DFT results

Within PBE0-D3(BJ)/SMD//B3LYP-D4, the cleavage of the Si–N bond in the oxynitride cluster model Si(OSiH3)3–NHSiH3 of silicon oxynitride by F⁻ and NH4⁺ in water (3 further explicit waters, etchant at 1 mol/L, its parts already together, associative path) (remark: this method missed its lab check; ωB97M-V's Si-N barriers are far below those from measured etch rates) is found to have an activation free energy at 25 °C (largest rise from the reactants or any earlier minimum) of 54.2 kJ mol⁻¹ and a log10 k (Eyring, per bond, k in s⁻¹, 25 °C, 1 M preassociated etchant) of 3.3.
Within LC-ωPBE-D3(BJ)/SMD//B3LYP-D4, aqueous Si-O scission with H3PO4 as the etching species (SiF3-OSi(OH)3 cluster for SiO2) (1 further explicit water, etchant at 1 mol/L, an alternative to the lowest path found, associative path) (remark: this method missed its lab check; rough, as a constrained structure stands in for a saddle) is found to have an activation free energy at 25 °C (largest rise from the reactants or any earlier minimum) of 52.4 kJ mol⁻¹.
the aqueous Si-H bond oxidation of SiH3-H by H2O2 (with NH3) (3 further explicit waters, etchant at 1 mol/L, its parts already together, an alternative to the lowest path found, one-step oxidation) was studied in ωB97M-V/SMD//B3LYP-D4 (remark: this method missed its lab check), where its activation free energy at 25 °C (largest rise from the reactants or any earlier minimum) equals 118.2 kJ mol⁻¹.
the aqueous cleavage of the Ge-O bond of GeF3-OSiH3 (a cluster model of SiGe's oxide) by H3PO4 (3 further explicit waters, etchant at 1 mol/L, an alternative to the lowest path found, associative path) was studied in ωB97M-V/C-PCM//B3LYP-D4 (remark: this method missed its lab check; rough, as a constrained structure stands in for a saddle), where its activation free energy at 25 °C (largest rise from the reactants or any earlier minimum) equals 57.9 kJ mol⁻¹.